First-principles data

Formula, Space group, System, Method, Result
HfZrO4, P-4m2, under +3.38% shear between [110] and [001], GGA-PBE, mean electron effective mass 0.92 electron masses
CdSnSb2, P3m1, +2% [0001] uniaxial strain, r²SCAN, volume 35.7 Å³ per atom
PtCd2Zn, P4/mmm, "+2% uniaxial strain along [001], other dimensions held", SevenNet-l3i5 (machine-learned potential), "energy relative to the unstrained cell 3.373 meV/atom; uniaxial stress, positive in tension 2.817 GPa"
TaNbN2, P-6, +3% [0001] uniaxial strain, PET-OMAD-S (machine-learned potential), "energy relative to the unstrained cell 15.65 meV/atom; uniaxial stress, positive in tension 14.73 GPa"